Simulation summary

Calculations on KB2BiO6 (R-3) with SevenNet-l3i5 (machine-learned potential) (remark: without LO-TO splitting) yield a highest phonon wavenumber at q = 0 (without LO–TO splitting) of 1126 cm^-1.

With N12, we obtain for HgPbS2 (P-4m2) (at 0.5 GPa) (remark: without LO-TO splitting) a highest phonon wavenumber at q = 0 (without LO–TO splitting) of 257 cm^-1.

Calculations on LiPbCl3 (Pm) with DFT (PBEsol) (remark: without LO-TO splitting) yield a highest phonon wavenumber at q = 0 (without LO–TO splitting) of 348 cm^-1.

Calculations on HfSe2 (P2_1/c) with r2SCAN meta-GGA (remark: without LO-TO splitting) yield a highest phonon wavenumber at q = 0 (without LO–TO splitting) of 245 cm^-1.

With CHGNet 0.3.0 (machine-learned potential), we obtain for MgIn2SnAs4 (I-42m) (+1% biaxial strain in the (001) plane) (remark: without LO-TO splitting) a highest phonon wavenumber at q = 0 (without LO–TO splitting) of 207 cm^-1.

Calculations on As4Te4SeS (P2/m) with rVV10 (remark: without LO-TO splitting) yield a highest phonon wavenumber at q = 0 (without LO–TO splitting) of 209 cm^-1.

With DFT (PBEsol), we obtain for AuSbSe2 (R-3m) (remark: without LO-TO splitting) a highest phonon wavenumber at q = 0 (without LO–TO splitting) of 257 cm^-1.

With DFT-LDA, we obtain for CaMg2P2 (P-3m1) (remark: without LO-TO splitting) a highest phonon wavenumber at q = 0 (without LO–TO splitting) of 336 cm^-1.

With HSE06 hybrid DFT, we obtain for CoAuBi3 (P2_1/m) (remark: without LO-TO splitting) a highest phonon wavenumber at q = 0 (without LO–TO splitting) of 232 cm^-1.

Calculations on NiSnO3 (R-3) (-0.75% uniaxial strain along [11-20]) with DFT (PBEsol) (remark: without LO-TO splitting) yield a highest phonon wavenumber at q = 0 (without LO–TO splitting) of 586 cm^-1.

With r2SCAN+D3(BJ)-ATM, we obtain for ilmenite-type ZnTiO3 (+2.25% uniaxial strain along [0001], other dimensions held) (remark: without LO-TO splitting) a highest phonon wavenumber at q = 0 (without LO–TO splitting) of 698 cm^-1.

With PET-OMAD-S+D3(BJ) (machine-learned potential), we obtain for ICl3 (P-1) (at 6 GPa) (remark: without LO-TO splitting) a highest phonon wavenumber at q = 0 (without LO–TO splitting) of 374 cm^-1.

Calculations on Ba4ClF7 (Pm) with DFT (PBEsol) (remark: without LO-TO splitting) yield a highest phonon wavenumber at q = 0 (without LO–TO splitting) of 334 cm^-1.

Calculations on MgPbZnSe3 (P3m1) with r2SCAN meta-GGA (remark: without LO-TO splitting) yield a highest phonon wavenumber at q = 0 (without LO–TO splitting) of 288 cm^-1.

Calculations on CaCu2SiP (I4mm) with HISS (remark: without LO-TO splitting) yield a highest phonon wavenumber at q = 0 (without LO–TO splitting) of 468 cm^-1.

Calculations on CsRbH4N2 (Pm) (-1.5% biaxial strain in the (001) plane) with r2SCAN meta-GGA (remark: without LO-TO splitting) yield a highest phonon wavenumber at q = 0 (without LO–TO splitting) of 3441 cm^-1.

With r2SCAN meta-GGA, we obtain for Ti3N (Cmmm) (remark: without LO-TO splitting) a highest phonon wavenumber at q = 0 (without LO–TO splitting) of 684 cm^-1.

Calculations on Mo3Cr (Immm) with SevenNet-0 (machine-learned potential) (remark: without LO-TO splitting) yield a highest phonon wavenumber at q = 0 (without LO–TO splitting) of 213 cm^-1.

With r2SCAN meta-GGA, we obtain for CuBiW2O8 (P1) (+1% biaxial strain in the (001) plane) (remark: without LO-TO splitting) a highest phonon wavenumber at q = 0 (without LO–TO splitting) of 888 cm^-1.

With optB86b-vdW, we obtain for Tl2S (P-3m1) (remark: doubtful: it relaxed to a cell whose proportions differ from the given one's by over 8%; without LO-TO splitting) a highest phonon wavenumber at q = 0 (without LO–TO splitting) of 167 cm^-1.

Calculations on BaFeO3 (Pm-3m) with BEEF-vdW (remark: without LO-TO splitting) yield a highest phonon wavenumber at q = 0 (without LO–TO splitting) of 422 cm^-1.

Calculations on Cs2SrZn2Se3S (Cm) with HSE06 hybrid DFT (remark: without LO-TO splitting) yield a highest phonon wavenumber at q = 0 (without LO–TO splitting) of 249 cm^-1.

With DFT (PBEsol), we obtain for antiperovskite Ca3AuN (remark: without LO-TO splitting) a highest phonon wavenumber at q = 0 (without LO–TO splitting) of 324 cm^-1.

Calculations on ordered In0.25Al0.75As (P-43m) (-0.8% uniaxial strain along [001]) with DFT (PBEsol) (remark: without LO-TO splitting) yield a highest phonon wavenumber at q = 0 (without LO–TO splitting) of 362 cm^-1.

With DFT-LDA, we obtain for chalcopyrite ZnSnAs2 (-0.5% biaxial strain in the (001) plane) (remark: without LO-TO splitting) a highest phonon wavenumber at q = 0 (without LO–TO splitting) of 255 cm^-1.

Calculations on MgZnHfTiN4 (P2/m) with r2SCAN meta-GGA (remark: without LO-TO splitting) yield a highest phonon wavenumber at q = 0 (without LO–TO splitting) of 703 cm^-1.

Calculations on Ba3La (Cmmm) with HISS (remark: without LO-TO splitting) yield a highest phonon wavenumber at q = 0 (without LO–TO splitting) of 77 cm^-1.

Calculations on CV2 (P-3m1) (+1.8% shear strain between [0001] and [1-100]) with GFN1-xTB (tight binding) (remark: without LO-TO splitting) yield a highest phonon wavenumber at q = 0 (without LO–TO splitting) of 426 cm^-1.

Calculations on CaSnF6 (P312) (at 8 GPa) with r2SCAN meta-GGA (remark: without LO-TO splitting) yield a highest phonon wavenumber at q = 0 (without LO–TO splitting) of 631 cm^-1.

Calculations on Hg2Zn4S5Se (R3m) (+1% biaxial strain in the (0001) plane) with PET-OMat-S (machine-learned potential) (remark: without LO-TO splitting) yield a highest phonon wavenumber at q = 0 (without LO–TO splitting) of 315 cm^-1.

Calculations on CoMoF6 (R-3) with PET-OMat-S (machine-learned potential) (remark: not the ground state; without LO-TO splitting) yield a highest phonon wavenumber at q = 0 (without LO–TO splitting) of 630 cm^-1.

Calculations on HfW2SiC4 (P3m1) with r2SCAN meta-GGA (remark: doubtful; without LO-TO splitting) yield a highest phonon wavenumber at q = 0 (without LO–TO splitting) of 780 cm^-1.